DFT results

LaFe6Pd2TlSb24 [R-3] by r²SCAN -> formation energy -0.14 eV/atom
CaNiO3 [Cmcm] by r²SCAN -> formation energy -1.84 eV/atom
AlAs3Te6 [Pm] by HSEsol -> formation energy -0.13 eV/atom
Li2MgGa [F-43m] by PBEsol -> formation energy -0.24 eV/atom
Y3InTe6 [R3] by r²SCAN -> formation energy -1.30 eV/atom
Rb4BeP2 [R-3m] by r2SCAN+rVV10 -> formation energy -0.49 eV/atom
SbSiSe3 [R-3] by HSE06+D3 -> formation energy -0.36 eV/atom
YBC [Cmcm] by r²SCAN -> formation energy -0.56 eV/atom
Li3Y13O10N6 [R-3m] by r²SCAN -> formation energy -2.67 eV/atom
barium hafnium sulfide [Pnma] by r2SCAN+rVV10 -> formation energy -2.16 eV/atom
Li2Zr3N4 [R-3m] by r²SCAN -> formation energy -1.58 eV/atom
TiRuSi [P-62m] by PBEsol -> formation energy -0.88 eV/atom
(NF3)2·HF [C2] by r2SCAN+rVV10 -> formation energy -0.76 eV/atom
Li2Ba3Fe4As6 [Fmmm] by r²SCAN -> formation energy -0.83 eV/atom
HfCuPS [P3m1] by r²SCAN -> formation energy -1.11 eV/atom
Zr6CoSn2 [P-62m] by r²SCAN -> formation energy -0.45 eV/atom